Calculated properties

F_{i} in silver(I) fluorosulfate (AgSO3F) in P2_1, monoclinic was studied in HSE06 (remark: further charges may be stable), where its trap level Et − Ev (−/0) equals 1.08 eV and its trap depth Ec − Et (−/0) equals 3.31 eV.

Within HSE06, F_{Se} in CuY3GeSe7 in P6_3, hexagonal (Wyckoff 6c, x = 0.11, y = 0.26, z = 0.45) is found to have a trap level Et − Ev (−/+) of 1.75 eV and a trap depth Ec − Et (−/+) of 0.31 eV.